First-principles data

According to r2SCAN+rVV10, CsCdPuTe3 in Cmcm has a local magnetic moment on Pu of 5.00 μB.
At the r2SCAN+rVV10 level, C32H40Cl4N2Pd in P-1 shows a N-site V_zz of 0.36 ×10²¹ V/m², a quadrupole asymmetry parameter for nitrogen of 0.71, a N quadrupolar coupling magnitude of 0.179 MHz and a frequency of the uppermost N NQR line of 0.166 MHz.
At the r2SCAN level, Zr2MnOs3 in R-3m shows a ΔE_f of -0.43 eV/atom.
According to r2SCAN, SrPd2SbAs in P4/nmm has a real relative permittivity (n² − k²) at 633 nm of -7.7 and a dielectric loss factor ε″ at 633 nm wavelength of 8.4.